First-principles data

Q: What does r²SCAN+D3(BJ) give for triclinic C8H5ClN4 in P-1, no. 2 (at 1.5 GPa) (remark: without LO-TO splitting)?
A: The highest optical phonon frequency at Γ is 3220 cm-1.

Q: What does PET-OMat-S (machine-learned potential) give for orthorhombic Ti2Au3 in Cmcm, no. 63?
A: The Hill shear modulus is 44.89 GPa, the VRH Young's modulus is 121.7 GPa, the isotropic Poisson ratio (VRH) is 0.356, the longitudinal acoustic velocity (polycrystalline average) is 3.885 km/s, the speed of sound (shear waves, polycrystal) is 1.839 km/s and the θD from the mean sound velocity is 238.8 K.

Task: estimate the GFN1-xTB (tight binding) result for rhombohedral Ge3PbC6 in R3m, no. 160.
Answer: density of states N(E) averaged over approximately EF ± 0.2 eV 0.116 states/eV per atom

Q: What does GGA-PBEsol give for tetragonal ZrPt7 in I4/mmm, no. 139?
A: The cell volume per atom is 15.5 Å3/atom.

Task: estimate the DFT-LDA result for hexagonal RbCuSe in P63/mmc, no. 194.
Answer: formation energy from the elements -0.67 eV atom⁻¹

Q: What does GGA-PBEsol give for rhombohedral NiCo2TiO6 in R3, no. 146 (remark: without LO-TO splitting)?
A: The highest optical phonon frequency at Γ is 644 cm-1.

Task: estimate the DFT-LDA result for orthorhombic Ca2CdCuO4 in Cmmm, no. 65.
Answer: formation energy from the elements -2.06 eV atom⁻¹

Task: estimate the mBJ result for tetragonal ScGeTaO6 in P42nm, no. 102.
Answer: hole effective mass mh* harmonically averaged over directions 2.165 m₀

Q: What does r²SCAN+D3(BJ) give for monoclinic C5FeO5 in C2/c, no. 15 (at 4 GPa)?
A: The computed electronic band gap is 3.70 eV.

Q: What does PET-MAD-S 1.6 (machine-learned potential) give for MgSn2P2 in R-3m?
A: The Hill shear modulus is 29.24 GPa, the VRH Young's modulus is 71.40 GPa, the C11 is 102.2 GPa, the C12 is 28.74 GPa, the C13 is 25.20 GPa and the C33 is 47.82 GPa.

Task: estimate the LDA+SOC result for CsKCa2As2 in P4mm.
Answer: wavenumber of the lowest-lying optical phonon at the Brillouin zone centre (negative if imaginary) 47.11 cm-1

Task: estimate the GFN1-xTB (tight binding) result for trigonal NbMo2S3Se3 in P3m1, no. 156 (-0.5% uniaxial strain along [1-100]) (remark: doubtful: it relaxed to a cell whose proportions differ from the given one's by over 8%).
Answer: cell volume per atom 17.8 Å3/atom